Simulation summary

ordered InSb₀.₂₅As₀.₇₅ [No. 31] by HSE06 -> net magnetic moment 0.00 μB per atom
intermetallic Ni₆Cd₂TlSn₂ [No. 164], (0001) face, slab: large by RPBE (remark: relaxed again to a volume 8% larger than its try's) -> adsorption energy of H by RPBE 0.53 eV
ZnMnTeO₆ [No. 150] by r²SCAN+U -> shear modulus 86 GPa, Young's modulus 224 GPa
Ga₂₄NbB₇N₃₂ [No. 1] by HSE06 with spin-orbit coupling -> band gap with spin-orbit coupling in HSE06 1.65 eV, spin splitting at the valence edge in HSE06 3 meV, linear coefficient of the valence edge's spin splitting in HSE06 0.02 eV Å, share of Rashba's pattern in the valence edge's spins in HSE06 0.00 %, spin splitting at the conduction edge in HSE06 0.000 meV, linear coefficient of the conduction edge's spin splitting in HSE06 0.04 eV Å
GaAl₅O₉ (gallium aluminum oxide) [No. 12], (100) face by the study of adsorption in HSE06 (starting from r²SCAN's structures) -> adsorption energy of H2O by HSE06 -0.44 eV
weberite-type Na₂Te₂O₇ by r2SCAN -> volume 12.4 Å³ per atom
HfZrCN [R3m] by r2SCAN -> shear modulus 189 GPa, Young's modulus 455 GPa
CdZnSeS [No. 31] by r2SCAN -> net magnetic moment 0.00 μB per atom
RbCuGaAlS4 [C2/c], P on S's site by r2SCAN -> room-temperature width of the acceptor's emission band 0.31 eV
PbIn₁₆Se₇S₁₆ [No. 35], (111) face by r2SCAN (remark: perhaps lowered by a distortion) -> surface energy 0.45 J/m²
Na₂Si₆O₁₃ [No. 14] by r2SCAN -> net magnetic moment 0.00 μB per atom
In₆Al₂₉P₃₆H₃ [No. 156] by HSE06 -> calculated band gap with spin-orbit coupling 2.49 eV